alpha-Al2O3 (space group R-3c), substitutional Zn on the Al site, charge -1, atom: O with 3 Al at 1.81 to 1.92 Å and 1 Zn at 2.19 Å, 2.2 Å from the defect | r2SCAN | ground-state Bader charge of O: -1.64 e | change in O Bader charge relative to the perfect crystal: 0.04 e
hydroxylated m-HfO2(-111) with terminal and bridging OH coverages of 2.3 and 2.3 nm⁻², surface O atom (bonded to 3 Hf, and to Ti of the adsorbate; 1.3 Å below the adsorbate-free surface's top heavy atom) beside the adsorbed product of the step O-H* + Ti(OiPr)4 → O-Ti(OiPr)3* + iPrOH, θ = 0.76 nm⁻² | r²SCAN on r²SCAN+rVV10 geometries (remark: the product may have lower forms) | Bader charge on O in the ground state: -1.33 e | Bader charge of O with the core hole (hole charge included): -0.82 e
am-SiO2 with a surface OH concentration of 4.1 per nm², O atom (in C2H7OSi; bonded to H and Si; accepting an H bond from O) of the adsorbed product of the step O-SiMe2(NMe2)* + H2O → O-SiMe2(OH)* + HNMe2 (earlier: SiMe2(NMe2)2 binds at O-H and loses NMe2 as HNMe2), θ = 0.69 nm⁻² | r²SCAN on r²SCAN+rVV10 geometries (remark: one small patch, and a learned potential made the glass; the surface is metastable, as it has a lower form; the product may have lower forms) | Bader charge on O in the ground state: -1.47 e | Bader charge of O with the core hole (hole charge included): -0.85 e | adsorbate's uptake of Bader electrons in response to core ionisation (overstates the charge transfer): 0.12